Compound; System; Method; Remark; Equilibrium trap charge state with the Fermi level at Ev of Si0.75Ge0.25 [e]; Stable charge state for the Fermi level at the Si0.75Ge0.25 conduction band minimum [e]
N on Si's site near the interface of pseudomorphic Si0.75Ge0.25 on Si(001); 7.2 Å into the Si from interface 1; HISS; "one site in one model; shallow levels aren't counted"; 1; -1